Crystal  Space group  Functional  Debye temperature derived from elastic moduli [K]
tetragonal MoCu2  No. 139  DFT (PBEsol)  385.8
monoclinic Na3CrH6  No. 12  DFT (PBEsol)  452.6
La2NiSb  Pnma  DFT (PBEsol)  217.6
orthorhombic Ni6Al5Si  No. 65  r2SCAN meta-GGA  529.5